DFT results

compound, case, method, net magnetization [Bohr magnetons per atom]
rutile-type CrO2, "(100) facet, 6.6 Å film", DFT (r2SCAN), 0.67